monoclinic ordered Bi2Te0.5S1.5Se [P2/m, monoclinic]
functional: MACE-MPA-0+D3(BJ) (machine-learned potential)
bulk modulus: 37 GPa

triclinic La9Pd2Pt4 [P1, triclinic]
functional: SevenNet-l3i5 (machine-learned potential)
bulk modulus: 50 GPa

tetragonal CaMoO4 (calcium molybdate) [I4_1/a, tetragonal]
functional: LDA
bulk modulus: 95 GPa
experiment: bulk modulus 81 GPa (powellite, single crystal, 298 K, adiabatic)

triclinic ordered CaAl3.5Ga0.5O7 [P1, triclinic]
functional: PBE
bulk modulus: 110 GPa

monoclinic RuNiGeSi [P2_1, monoclinic]
functional: PBEsol
bulk modulus: 204 GPa

monoclinic ordered LiAlSe0.5S1.5 [Pm, monoclinic]
functional: PBE
bulk modulus: 34 GPa

trigonal Ga6PAs5 [P3m1, trigonal]
functional: GFN1-xTB (tight binding)
bulk modulus: 59 GPa

ZnInAlS4 [R3m]
functional: PBE
bulk modulus: 75 GPa

orthorhombic Co2NiCu2 [Immm, orthorhombic]
functional: MACE-MPA-0 (machine-learned potential)
bulk modulus: 160 GPa

rhombohedral BiSbBr6 [R3, rhombohedral]
functional: optB88-vdW
bulk modulus: 13 GPa

monoclinic W5Re2 [C2/m, monoclinic]
functional: EAM (force field)
bulk modulus: 427 GPa

monoclinic In6Te2Se3S [Cm, monoclinic]
functional: MACE-MPA-0+D3(BJ) (machine-learned potential)
bulk modulus: 23 GPa